H_i point defect near the interface of a-HfO2 on a-InGaZn4O7, z = 3.9 Å into a-InGaZn4O7 (z = 0 at interface 2), nearest bonded atoms 1 O at q = +1 and 2 Zn at q = -1 by HISS (remark: one site in one model; one charge is only metastable; the glass itself may hold the carrier; the same calculation in HSE06 missed its lab check) → Fermi level above the amorphous InGaZn4O7 VBM at which charge states +1 and -1 have equal formation energy 4.10 eV
missing O atom near the interface of amorphous Al2O3 with amorphous InGaZn4O7, 3-coordinated site (all Al) in amorphous Al2O3, 5.2 Å away from interface 1 by HISS (remark: one site in one model; one charge is only metastable; a nearby site is lower; a lower state of another sort isn't counted; includes a wider rearrangement of the stack; not converged with the cell's size; a lower structure may be missing; the same calculation in HSE06 missed its lab check) → Fermi level above the amorphous InGaZn4O7 VBM at which charge states +2 and 0 have equal formation energy 4.69 eV